## SrBi7Ti6O24 [P1]
DFT-r2SCAN results
11 component of the elastic stiffness tensor in Voigt notation: 219 GPa
12 component of the elastic stiffness tensor in Voigt notation: 29.6 GPa
13 component of the elastic stiffness tensor in Voigt notation: 68.2 GPa
22 component of the elastic stiffness tensor in Voigt notation: 178 GPa
23 component of the elastic stiffness tensor in Voigt notation: 55.3 GPa
33 component of the elastic stiffness tensor in Voigt notation: 110 GPa